DFT results

According to r2SCAN meta-GGA, orthorhombic NaH6PO6 (space group P212121) (at 2.5 gigapascals) has a theoretical smallest valence-to-conduction band gap at the same k-point of 6.342 eV.